- ScTi3As2 (I4mm): r2SCAN meta-GGA total magnetic moment per atom 0.00 μB per atom
- AgCuS (Cmcm): r2SCAN meta-GGA total magnetic moment per atom 0.00 μB per atom
- Cu5SiO4 (#14): HSE06 hybrid DFT total magnetic moment per atom 0.00 μB per atom
- Al4FeMn3 (#139): r2SCAN meta-GGA total magnetic moment per atom 0.00 μB per atom
- Ni3Zr4As8 (#115): r2SCAN meta-GGA total magnetic moment per atom 0.00 μB per atom
- Ca3Hf2O7 (Ccce): r2SCAN meta-GGA total magnetic moment per atom 0.00 μB per atom
- AlIr5Sc2B2 (#127): r2SCAN meta-GGA total magnetic moment per atom 0.00 μB per atom
- Zr4InSr23O32 (#65): r²SCAN0 (remark: the magnetic order is undecided) total magnetic moment per atom 0.02 μB per atom
- silicon tetrafluoride (SiF4) (#217): rev-vdW-DF2 total magnetic moment per atom 0.00 μB per atom
- CaNi2Cu3 (Cmmm): r2SCAN meta-GGA total magnetic moment per atom 0.00 μB per atom
- BiOS (#139): optB86b-vdW total magnetic moment per atom 0.00 μB per atom
- Cd2MgO3 (#36): HSE06 hybrid DFT total magnetic moment per atom 0.00 μB per atom